bilayer of WSSe (S-W-Se from the bottom) on MoSSe (S-Mo-Se from the bottom) in AbA AcA stacking, site order bottom to top, uppercase = anion, coherently strained layers / DFT (LDA) (remark: not checked against measurements) / total energy referenced to the AbA BaB-stacked structure 69.79 meV per unit cell / interlayer spacing d (between the facing atomic planes) 3.682 angstrom / electrostatic potential difference (vacuum above minus vacuum below) 1377.2 mV
bilayer of MoSSe (S-Mo-Se from the bottom) on WSe2 with its upper layer shifted 7/12 of the cell's long diagonal from AbA AcA stacking, sites lettered from the bottom, anions in capitals, strained to a common lattice, AbA BaB is at 1/3 / r2SCAN+rVV10 (remark: not checked against measurements) / total energy referenced to the AbA BaB-stacked structure 21.33 meV per unit cell / interlayer spacing d (between the facing atomic planes) 3.275 angstrom / electrostatic potential difference (vacuum above minus vacuum below) 614.0 mV